DFT results

Calculations on a (0001)-oriented Zr<sub>10</sub>Si<sub>7</sub> surface (P-31m) (outermost layer half a plane of Zr, subsurface Zr<sub>3</sub>Si<sub>3</sub>) with r²SCAN yield an outer atoms move out from slab middle (Zr) of -0.11 Å.
Calculations on a (20-1) slab of barium metavanadate (BaV<sub>2</sub>O<sub>6</sub>) (C2/m) (outermost layer O, subsurface V) with r²SCAN yield an outer atoms move out from slab middle (O) of -0.03 Å.
Calculations on a (10-1) slab of LSO (lutetium monosilicate) (outermost layer O, subsurface O and Lu) with r²SCAN yield an outer atoms move out from slab middle (O) of -0.12 Å.
With r²SCAN, we obtain for a (010)-oriented ZnBeSe<sub>2</sub> surface (Pmc2<sub>1</sub>) (outermost layer ZnSe, subsurface Be) an outer atoms move out from slab middle (Se) of 0.17 Å and an outer atoms move out from slab middle (Zn) of -0.52 Å.
With r²SCAN, we obtain for a (013)-oriented Cu<sub>2</sub>ZrF<sub>8</sub> surface (I222) (outermost layer F, subsurface F and F) an outer atoms move out from slab middle (F) of -0.42 Å.
With r²SCAN, we obtain for the (110) surface of Ni3Cu (Pm-3m) (ending in half a plane of Ni over NiCu) an outer atoms move out from slab middle (Ni) of -0.16 Å.
Calculations on a (010)-oriented Sc<sub>3</sub>Pt<sub>2</sub>Ga<sub>4</sub> surface (C2/m) (outermost layer Sc<sub>3</sub>Pt<sub>2</sub>Ga<sub>4</sub>, subsurface Sc<sub>3</sub>Pt<sub>2</sub>Ga<sub>4</sub>) with r²SCAN yield an outer atoms move out from slab middle (Pt) of -0.13 Å.
With r²SCAN, we obtain for a (101)-oriented V<sub>7</sub>Ge surface (I4/mmm) (outermost layer half a plane of Ge, subsurface V) an outer atoms move out from slab middle (Ge) of -0.24 Å.
Calculations on a (010)-oriented CrSnO<sub>4</sub> surface (P2<sub>1</sub>/c) (outermost layer O, subsurface O and CrSn) with r²SCAN yield an outer atoms move out from slab middle (O) of 0.01 Å.
With r²SCAN, we obtain for a (010)-oriented Na<sub>2</sub>ZnS<sub>2</sub> surface (Ibam) (outermost layer Na, subsurface S) an outer atoms move out from slab middle (Na) of -0.11 Å.
With r2SCAN+rVV10, we obtain for the (100) surface of SrYScTe4 (P2/m) (ending in half a plane of Sc over Te) an outer atoms move out from slab middle (Sc) of -0.63 Å.
Calculations on a (01-12)-oriented Ba<sub>4</sub>O<sub>3</sub> surface (R-3m) (outermost layer half a plane of O, subsurface Ba) with r2SCAN+rVV10 yield an outer atoms move out from slab middle (O) of -1.51 Å.
Calculations on a (210)-oriented rock salt yttrium(III) nitride surface (outermost layer YN, subsurface YN) with r²SCAN yield an outer atoms move out from slab middle (Y) of -0.11 Å and an outer atoms move out from slab middle (N) of -0.17 Å.
Calculations on a (11-26)-oriented BiGeTe<sub>3</sub> surface (P-31m) (outermost layer Te (out of BiGeTe<sub>3</sub>), subsurface Ge<sub>0.5</sub>Te<sub>1.5</sub> (out of BiGeTe<sub>3</sub>), BiGe<sub>0.5</sub>Te<sub>1.5</sub> (out of BiGeTe<sub>3</sub>), BiGeTe<sub>2</sub> (out of BiGeTe<sub>3</sub>) and BiGeTe<sub>3</sub>) with r2SCAN+rVV10 yield an outer atoms move out from slab middle (Te) of -0.06 Å.
With r²SCAN, we obtain for a (10-14)-oriented VB<sub>3</sub> surface (R-3m) (outermost layer B, subsurface V, B and B) an outer atoms move out from slab middle (B) of -0.12 Å.
With r²SCAN, we obtain for the (001) surface of BaTi2O5 (C2/m) (ending in half a plane of Ba over O) an outer atoms move out from slab middle (Ba) of -0.24 Å.